Compound & Space group & System & Method & Remark & ω_max(Γ) [cm^-1] \\
\hline
TiNbCoSi2 & I-4m2, No. 119 & at 7.5 GPa & SevenNet-0 (machine-learned potential) & without LO-TO splitting & 610 \\